La on Hf's site in HfSiO4 in I41/amd was studied in DFT-r2SCAN, where its nearest-neighbor La-O distance (charge state -1) equals 2.30 angstrom and its off-center displacement of La (charge state -1) equals 0.00 angstrom.
La on Hf's site in monoclinic HfO2 in P21/c was studied in DFT-HSE06, where its nearest-neighbor La-O distance (charge state +1) equals 2.22 angstrom, its off-center displacement of La (charge state +1) equals 0.12 angstrom, its nearest-neighbor La-O distance (charge state -1) equals 2.22 angstrom and its off-center displacement of La (charge state -1) equals 0.11 angstrom.
Within DFT-HSE06, La_Zr in ordered Hf₀.₅Zr₀.₅O₂ in P2₁, no. 4 (ordered alloy) is found to have a nearest-neighbor La-O distance (charge state +1) of 2.20 angstrom, an off-center displacement of La (charge state +1) of 0.25 angstrom, a nearest-neighbor La-O distance (charge state 0) of 2.30 angstrom, an off-center displacement of La (charge state 0) of 0.16 angstrom, a nearest-neighbor La-O distance (charge state -1) of 2.22 angstrom and an off-center displacement of La (charge state -1) of 0.13 angstrom.
La_Al in YAG (Al₅Y₃O₁₂) in Ia-3d, no. 230 (site 16a, first coordination shell 6 × O, average site–O distance 1.92 Å) was studied in DD-RSH-CAM (remark: this charge state isn't settled), where its nearest-neighbor La-O distance (charge state +2) equals 2.23 angstrom, its off-center displacement of La (charge state +2) equals 0.19 angstrom, its nearest-neighbor La-O distance (charge state +1) equals 2.28 angstrom, its off-center displacement of La (charge state +1) equals 0.17 angstrom, its nearest-neighbor La-O distance (charge state 0) equals 2.29 angstrom and its off-center displacement of La (charge state 0) equals 0.00 angstrom.